| formula | symmetry | system | functional | peak τ-scaled power factor σS²/τ at 300 K [×10¹⁰ W/(m K² s)] | peak τ-scaled power factor σS²/τ at 600 K [×10¹⁰ W/(m K² s)] | peak τ-scaled power factor σS²/τ at 900 K [×10¹⁰ W/(m K² s)] |
|---|---|---|---|---|---|---|
| YWN₃ | No. 11 | holes | r2SCAN + spin-orbit coupling | 22 | 44 | 56 |